First-principles data

amorphous InGaZnO4 with a low mass density of 5.24 g cm⁻³, O atom (bonded to 2 Ga and 1 Zn; 3.78 Å from the defect) at interstitial H (charge +1; as a hydroxyl; nearest metals In at 2.6 Å, In at 2.7 Å, Ga at 3.0 Å, Ga at 3.1 Å and Zn at 3.1 Å) by r²SCAN (remark: such values missed their lab check; a learned potential made the glass) → C_Q (e²qQ/h) of ¹⁷O 5.30 MHz, asymmetry parameter η of the electric field gradient tensor 0.30